## amorphous Ga-Zn oxide (Ga:Zn = 1:2), O atom (neighbours Zn at 1.83 Å (which has 3 O), Zn at 1.90 Å (4 O), Zn at 1.98 Å (4 O); 2.98 Å from the defect) at an O vacancy (charge +2; the missing O was bonded to 4 Zn; nearest metals Zn at 1.9 Å, Zn at 2.1 Å, Zn at 2.4 Å, Zn at 3.0 Å and Zn at 3.3 Å)
HSE06 on r2SCAN geometries results
remark: such values missed their lab check; a learned potential made the glass
quadrupole coupling C_Q of ¹⁷O: -3.37 MHz
field-gradient asymmetry η: 0.58

## interstitial H near the interface of nitrided SiO2 on Si(110), depth 9.4 Å into Si measured from interface 1, 2 Si neighbours bonded at charge +1, 1 Si at charge -1, Fermi energy at the Si VBM, H2-molecule reference
HISS results
remark: one site in one model; its depth differs with its charge; not checked against measurements
formation energy (charge -1): 2.80 eV

## gas-phase proton-transfer reaction WOCl2I2 + HI → WOClI3 + HCl
ωB97X-D3(BJ) results
activation entropy at 298 K and 1 bar (from separated reactants, singlet path): -148.2 J/(mol K)
zero-point contribution to the activation enthalpy (from separated reactants, singlet path): -0.7 kJ/mol

## protolysis reaction TiBr4(g) + CH3C(O)OH(g) → Ti(CH3C(O)O)Br3(g) + HBr(g)
transition-state theory with Eckart tunneling on PBE0-D3(BJ)//ωB97X-D3(BJ) results
remark: the same calculation in ωB97M-V missed its lab check on rates
log10 of the rate constant in cm³ molecule⁻¹ s⁻¹ (100 °C, high-pressure limit): -15.8
log10 of the rate constant in cm³ molecule⁻¹ s⁻¹ (200 °C, high-pressure limit): -15.4
log10 of the rate constant in cm³ molecule⁻¹ s⁻¹ (300 °C, high-pressure limit): -15.1
log10 of the rate constant in cm³ molecule⁻¹ s⁻¹ (400 °C, high-pressure limit): -14.9

## HfO2/SiO2 on Si0.75Ge0.25(001) strained to Si, Si atom (bonded to 2 O at 1.64 to 1.66 Å, 1 Si at 2.31 Å and 1 Ge at 2.33 Å; bonded to the added O; 0.7 Å into the Si0.75Ge0.25 from the Si0.75Ge0.25/SiO2 interface at the channel's upper face) at a Si dangling bond (backed by one Ge, one O and one Si) with added OH (charge 0; 0.2 Å into the amorphous SiO2 from the Si0.75Ge0.25/SiO2 interface at the channel's upper face) in a stack
r2SCAN ΔSCF on HSE06 geometries results
remark: atoms' shifts narrowly missed their lab check; one small model of the interface; the alloy is an ordered stand-in; the frozen core made Si's shifts 12% too large in test molecules
core-level Si 2p binding-energy shift (relative to the same atom without the defect): 0.50 eV

## amorphous indium gallium zinc oxide with an atomic ratio of In:Ga:Zn = 10:1:1, O atom (neighbours Ga at 1.89 Å (which has 4 O), In at 2.19 Å (5 O), In at 2.20 Å (5 O), In at 2.51 Å (6 O)), quenched, defect-free, sample ID 5, 1 eV broadening applied, energy calibrant: measured ZnO peak
LAK with a full core hole on r2SCAN geometries results
remark: not checked against measurements; a learned potential made the glass
peak cross-section of the O K-edge absorption (1st of 3 peaks): 0.88 Mb
peak cross-section of the O K-edge absorption (2nd of 3 peaks): 1.01 Mb
peak cross-section of the O K-edge absorption (3rd of 3 peaks): 0.35 Mb

## Si dangling bond back-bonded to three Si atoms near the HfO2/Si(001) interface, 0.7 Å into the Si from interface 2, the lower (001) face of Si against HfO2, total charge 0, reaction: among the atoms of Si-H + HCl, a step that breaks Si-H, O-H and Hf-Cl and forms Si-Cl, Hf-Cl, Hf-H and H-H
r2SCAN+rVV10 results
remark: one path at one site in one model; not checked against measurements
reaction energy (final less initial state): -0.14 eV

## Ti diffusion along the (21-31) twin boundary in hcp Ru
RPBE results
remark: the same calculation in r2SCAN missed its lab check
migration barrier of the pair of substitutional Ti and a vacancy on Ru sites (along [-12-1-3]): 1.97 eV
migration barrier of the pair of substitutional Ti and a vacancy on Ru sites (in the plane, perpendicular to [-12-1-3]): 1.98 eV

## solid Fe(C5H4Br)(C5H5) (C5H4Br has SMILES Brc1ccc[cH-]1), molecular solid, P21/c, 8 f.u. per primitive cell
rev-vdW-DF2 results
remark: this method missed its lab check on differences between like compounds; this functional's sublimation energies depend on the pseudopotentials
static sublimation energy (no vibrations): 88.3 kJ/mol
sublimation enthalpy at 298 K (estimated as the static energy minus 2RT): 83.4 kJ/mol
energy to separate the crystal into unrelaxed molecules: 90.5 kJ/mol
energy change of a free molecule on relaxing from its shape in the crystal: -2.1 kJ/mol

## amorphous In-Ga oxide (In:Ga = 3:1), O atom (neighbours Ga at 1.90 Å (which has 5 O), In at 2.06 Å (5 O), In at 2.12 Å (6 O); 2.75 Å from the defect) at interstitial H (charge -1; as H on metal; nearest metals In at 1.8 Å, In at 2.0 Å, Ga at 2.9 Å, In at 3.1 Å and In at 3.3 Å)
LAK ΔSCF on r2SCAN geometries results
remark: not checked against measurements; a learned potential made the glass; usually not the lowest form at this charge; without the cell's charged background, about 0.2 eV higher per unit of positive charge
core-level O 1s binding-energy shift (relative to its element's mean in the defect-free film): 0.07 eV

## ordered Hf0.5Zr0.5O2 [Pc], nearest-neighbor W_Hf–F_O pair, polar orthorhombic phase, Hf and Zr in alternate (001) planes, charge -1, spin 1, on the O site with 2 Hf and 1 Zr at a mean 2.11 Å, about C1 symmetry, nucleus: W with 5 O at 2.05 to 2.25 Å, 1 F at 2.32 Å and 1 Zr at 2.81 Å, part of the defect and with the most spin
HSE06 results
net spin on the atom (in its Voronoi cell): 1.581 electrons
net s spin on the atom (in its PAW sphere): 0.090 electrons
net p spin on the atom (in its PAW sphere): 0.002 electrons
net d spin on the atom (in its PAW sphere): 1.464 electrons

## 4H-silicon carbide, nearest-neighbor Mg_Si–B_Si pair, kk configuration on Si sites, total magnetic moment 1 μ_B for q = -2 and 0 μ_B for q = -3, metastable configuration for q = -3
r2SCAN results
remark: the pair isn't bound at some charges; such energies were too low in their lab check
vertical emission energy if radiative (electron capture at charge -2): 0.42 eV
vertical photoionization energy (electron release from charge -3): 1.17 eV
vertical emission energy if radiative (hole capture at charge -3): 1.44 eV
vertical photoionization energy (hole release from charge -2): 2.19 eV

## SiHCl3 adsorbed on (111)-oriented, Ni/Si-terminated NiSi after prior adsorption of 8.6 CO per nm², slab area 1.16 × 10⁻¹⁴ cm² per cell
optB88-vdW//rev-vdW-DF2 results
remark: the same calculation in rev-vdW-DF2 missed its lab check on clean surfaces; the surface itself rearranges
adsorption energy (negative if bound): -0.54 eV
change in adsorption energy from the clean surface (positive if weaker): -0.05 eV

## initially adsorbate-free Mo(100) slab with N added at an areal density of 10.1 nm⁻², recoil ejection of Mo from the surface, outward normal recoil of Mo (9 Mo-Mo, 4 Mo-N surface bonds, depth 0.25 Å below the top atom), cell area 0.79 nm², 0 K
r2SCAN results
remark: this method missed its lab check on differences between elements' cohesive energies
frozen-atom removal energy (to take neutral Mo far away with every atom frozen): 7.60 eV

## transition state for diffusion of B into the Si-terminated hexagonal MoSi2(10-11) surface, B at 1.4 at./nm², between its strongest binding sites 0 to 2.15 Å and 2.15 to 4.3 Å under the surface
rev-vdW-DF2 results
remark: the saddle leads to a state with a displaced host atom
height of B above the clean surface's top atoms: -0.89 Å
distance from B to the nearest Si: 1.99 Å
distance from B to the nearest Mo: 2.20 Å
Bader charge of B: -1.09 e

## additional N atom in a-Ti35Al15N50, single supercell, highest saddle of the minimax percolating path, d(Al) = 1.87 Å, d(Ti) = 1.91, 1.91, 2.19 Å, ZPE-uncorrected
RPBE on rescaled r2SCAN geometries results
remark: not checked against measurements; exchange with the host's own atoms wasn't searched, and may be easier; for H in metallic glasses such barriers are mostly above the measured ones; a learned potential made the glass
activation energy of permeation (per atom, from N2 gas): 1.09 eV
activation energy of diffusion: 2.90 eV

## the reaction MoO2Br2* → MoOBr2* + O* on Si-terminated Mo5Si3(110)
rev-vdW-DF2 results
remark: it probably has a faster way to split
Mo-O distance in the transition state (breaking bond): 2.38 Å
magnitude of the transition state's imaginary frequency (rigid slab): 217 cm-1
net Bader charge on the adsorbate in the transition state: -2.70 e
zero-point correction to the forward barrier: -0.03 eV

## InMe3 adsorbed on fluorinated α-Al2O3(0001), with 5.1 terminal F and 5.1 bridging F per nm², coverage 0.73 per nm², intact
r2SCAN+rVV10 results
remark: partly dissociated, with a bond stretched by over 18%; at best metastable, as a reacted form is lower in r2SCAN+rVV10; a bond of the surface opens
net Bader charge on the adsorbate: 0.14 e
vacuum level shift on adsorption: -2.03 eV

## β-Si3N4(0001) with 6.0 NH2 and 6.0 NH per nm², band of the rock of CH3 bonded to N (mixed with the N-C stretch of CH2 bonded to C and N; rock of CH3 bonded to C; the higher in wavenumber of 2 such; one mode per cell) at the reacting site after the step N-Hf(NH2)(NEtMe)2* + NH3 → N-Hf(NH2)2(NEtMe)* + HNEtMe (earlier: Hf(NEtMe)4 binds at N-H and loses NEtMe as HNEtMe, then NH3 replaces the grafted group's NEtMe with NH2, releasing HNEtMe), 1.5 nm² cell
PBEsol results
remark: not checked against measurements; the product may have lower forms; rough, from few k-points
infrared intensity (per cell, summed over both in-plane directions): 100 km/mol

## pristine GaN(10-10), ordered monolayer of the thiol C12H23F3S (R-SH → RS* + H*, R = 12,12,12-trifluorododecyl, H* on a surface anion), coverage 4.06 molecules nm⁻², 2 per surface cell
rev-vdW-DF2 results
number of gauche bonds in the tails: 0 per cell
mean number of bonds to the surface: 1.5 per molecule
mean bond length from the molecule's S to the surface's Ga: 2.42 Å

## adsorbate-free W(110), surface W atom (bonded to 10 W, and to 2 F of the adsorbate; 0.1 Å above the adsorbate-free surface's top heavy atom; one of 2 alike) beside reacted SF4 (split into S (on W) and 4 × F (on W)), adsorbate coverage of 0.88 per nm²
r2SCAN+rVV10 results
remark: other products may be lower
shortest bond length W-W: 2.57 Å
longest bond length W-W: 3.33 Å
shortest bond length W-F (to the adsorbate): 2.11 Å
longest bond length W-F (to the adsorbate): 2.50 Å

## amorphous In-Ga oxide (In:Ga = 1:1), O atom (bonded to 3 Ga at 1.84 to 2.01 Å), defect-free, quenched sample 5
HSE06 on r2SCAN geometries results
remark: such values missed their lab check; a learned potential made the glass
quadrupole coupling C_Q of ¹⁷O: 5.38 MHz

## La2O3(0001) (hexagonal phase, clean surface), Si atom (bonded to 2 C and 2 N, and to O of the surface) of intact adsorbed SiMe2(NMe2)2, adsorbate coverage of 0.83 per nm²
r2SCAN on r2SCAN+rVV10 geometries results
Bader charge of Si (ground state): 2.94 e

## gaseous ScEt3, name: triethylscandium
binary-encounter-Bethe (BEB) theory on Hartree-Fock orbitals with an ωB97M-V threshold results
remark: not checked against measurements
peak total electron-impact ionization cross section: 21.5 Å²
electron energy at the peak of the ionization cross section: 70 eV